DFT results

Compound  Space group  System  Theory  Remark  ⟨vF⟩ [10⁵ m/s]
barium silicide (BaSi)  Cmcm, no. 63  -  DFT-PBE  doubtful  2.807
TaNbC  P3m1  -  DFT (LDA)  doubtful  3.132
intermetallic YGa₂  P6/mmm, no. 191  -2.25% (112̄0) biaxial strain, out-of-plane dimension fixed  optB86b-vdW  -  6.336
intermetallic Au₂BiSn  P6̄m2, no. 187  -  MS2  doubtful  7.914
niobium carbide (NbC)  P6₃/mmc, no. 194  -  DFT-PBE  doubtful  4.287
intermetallic TaMo₃  P4/mmm, no. 123  -  LAK  -  7.167
intermetallic AuAg₂Sn  P3m1, no. 156  -  DFT-PBE  doubtful  11.65
L12 YPt₃  -  -  DFT (LDA)  doubtful  4.136